Calculated properties

When perovskite BaZrO3 with 1 Ge for Zr in 8 formula units (stress-free, space group Pm-3m) is calculated with r2SCAN+rVV10 (remark: not checked against measurements; its symmetry isn't settled), the effective coordination number of Zr is 5.9, the maximum Zr displacement from the ideal position is 0.00 angstrom, the average Ge bond length is 1.979 angstrom, the minimum first-shell bond length R_min of Ge is 1.979 angstrom, the effective coordination number of Ge is 6 and the maximum Ge displacement from the ideal position is 0.00 angstrom.
We ran r2SCAN+rVV10 on polar orthorhombic (Pca21) ZrO2 with uncompensated vacancies on 3.12% of the O sites (clamped to the polar phase's (111) plane at +2% biaxial strain, in its own lowest orientation, Zr32O62 cell) and found that its effective coordination number of Zr is 6.4, its average bond length of Zr is 2.152 angstrom, its effective coordination number of O is 3.4 and its average bond length of O is 2.152 angstrom.